initially clean asymmetric-dimer Si(100)-p(2×2) with F added to a coverage of 1.7 × 10¹⁴ atoms/cm², recoil ejection of SiF from the surface, kick along the outward normal to the group SiF as a whole, which has 3 Si-Si bonds to the surface and whose Si lies 1.51 Å below the highest atom, 1.18 nm² cell at 0 K, one trajectory after a recoil of 8.285 eV by r²SCAN molecular dynamics => net rise of the SiF over the first 99.76 fs 3.51 Å, net rise of the SiF over the first 122.62 fs 4.00 Å